Computed values

DFT-PBEsol gives W_Nb at the 1/2⟨111⟩ edge dislocation in Nb in Im-3m, #229 (dislocation with b = 1/2⟨111⟩ lying along ⟨112⟩ in the (110) slip plane, defect–image distance 8.0 Å along the line) a distance from W to its nearest atom (in the bulk) of 2.80 Å and a Löwdin charge of W (in the bulk) of 0.12 e.